- (110)-oriented AlPtCoMn surface (F-43m), 8.4 Å slab: LDA DOS within ~0.2 eV of E_F 0.668 states/eV per atom, maximum site-projected spin moment 3.820 μB
- CaCuAl, (100) film, about 14 Å thick (on the ordered crystal's own axes), with Zn for the outermost Cu: LDA DOS within ~0.2 eV of E_F 0.548 states/eV per atom
- Ga2PdLaSi (Imm2): TASK DOS within ~0.2 eV of E_F 0.218 states/eV per atom
- (001)-oriented Cu5Ag2 surface (I4/mmm), 11.9 Å slab: HSE12s DOS within ~0.2 eV of E_F 0.212 states/eV per atom
- (110)-oriented ordered TaW0.5Mo1.5N2 surface (P4mm), 6.4 Å slab: r²SCAN DOS within ~0.2 eV of E_F 0.439 states/eV per atom
- Ca2RhAl3 (P63/mmc), (10-10) surface, 9.6 Å film: GGA-PBEsol DOS within ~0.2 eV of E_F 0.623 states/eV per atom
- SnInCu (R-3m): GGA-PBEsol DOS within ~0.2 eV of E_F 0.378 states/eV per atom
- (11-20)-oriented AuYSi surface (P63mc), 10.6 Å slab: LDA DOS within ~0.2 eV of E_F 0.384 states/eV per atom
- ZrYN2 (P4/mmm): WC DOS within ~0.2 eV of E_F 0.232 states/eV per atom, mean Fermi speed 8.703 10⁵ m/s
- (100)-oriented NiCoMo2 surface (I4/mmm), 3.7 Å slab: GGA-PBEsol (remark: doubtful) DOS within ~0.2 eV of E_F 1.077 states/eV per atom
- (10-11)-oriented Al2HfSc4 surface (R-3m), 8.2 Å slab: r²SCAN DOS within ~0.2 eV of E_F 1.382 states/eV per atom
- (010)-oriented Ni2Sr2As2N surface (C2/m), 4.0 Å slab: r²SCAN DOS within ~0.2 eV of E_F 0.567 states/eV per atom